Calculations on a dilute solid solution of phosphorus in orthorhombic SiTi in No. 63 with DFT-r2SCAN (remark: it replaces Si) yield a heat of solution ΔH_sol at the solubility limit of 0.60 eV and a volume change of -2.4 Å³ per solute atom.
Calculations on a dilute solid solution of iridium in orthorhombic Cu2GeTe3 in No. 44 with r2SCAN+rVV10 (remark: it replaces Ge) yield a heat of solution ΔH_sol at the solubility limit of 1.96 eV and a volume change of -10.2 Å³ per solute atom.
Calculations on a dilute solid solution of copper in orthorhombic B6Ta5 in No. 65 with DFT-r2SCAN (remark: it replaces B) yield a heat of solution ΔH_sol at the solubility limit of 1.47 eV and a volume change of 7.5 Å³ per solute atom.
Calculations on a dilute solid solution of aluminum in tetragonal Mn7Pd9 in No. 139 with DFT-r2SCAN (remark: it replaces Mn) yield a heat of solution ΔH_sol at the solubility limit of -0.01 eV and a volume change of -1.7 Å³ per solute atom.
Calculations on a dilute Cu solute in HfMoN2 in Pnma with DFT-r2SCAN (remark: it replaces Hf) yield a heat of solution ΔH_sol at the solubility limit of 1.17 eV and a volume change of -1.2 Å³ per solute atom.
Calculations on a dilute solid solution of hafnium in cubic TiW7 in No. 229 with DFT-r2SCAN (remark: it replaces Ti) yield a heat of solution ΔH_sol at the solubility limit of 0.74 eV and a volume change of 4.0 Å³ per solute atom.
With DFT-r2SCAN, we obtain for a dilute solid solution of copper in D03-ordered CoFe3 (remark: it replaces Fe) a heat of solution ΔH_sol at the solubility limit of 0.50 eV and a volume change of 0.7 Å³ per solute atom.
Calculations on a dilute B solute on Si's site in SmIr2Si2 in I4/mmm with DFT-r2SCAN yield a heat of solution ΔH_sol at the solubility limit of 0.51 eV and a volume change of -4.7 Å³ per solute atom.
Calculations on a dilute solid solution of antimony in alpha-OSn in No. 129 with r2SCAN+rVV10 (remark: it replaces Sn) yield a heat of solution ΔH_sol at the solubility limit of 1.26 eV, a volume change of -5.3 Å³ per solute atom and a strongest solute–vacancy binding energy among neighboring sites of 0.93 eV.
With DFT-r2SCAN, we obtain for a dilute solid solution of strontium in monoclinic C6Hf5Ta in No. 12 (remark: it replaces Hf) a heat of solution ΔH_sol at the solubility limit of 4.01 eV and a volume change of 10.2 Å³ per solute atom.
With DFT-r2SCAN, we obtain for a dilute solid solution of copper in cubic NV (remark: it replaces V) a heat of solution ΔH_sol at the solubility limit of 2.17 eV and a volume change of -0.4 Å³ per solute atom.
With DFT-r2SCAN, we obtain for a dilute solid solution of germanium in monoclinic CaGa4 in No. 12 (remark: it replaces Ga) a heat of solution ΔH_sol at the solubility limit of 0.48 eV and a volume change of 3.0 Å³ per solute atom.